Simulation summary

crystal, symmetry, case, expt., method, result
SrAg3Ga, I4mm, "(100) surface, 4.7 Å film", -, DFT (r2SCAN), average nearest-neighbour interatomic distance 2.694 Å; film thickness t from the outermost nuclear positions 2.631 Å; shortest interatomic distance d_min 2.552 Å
CrB-type YGe(100), -, 10.6 Å slab, "bulk YGe (Cmcm): band gap = 0 eV (metallic, no gap)", hybrid DFT (HSE06), calculated Eg 0.0 eV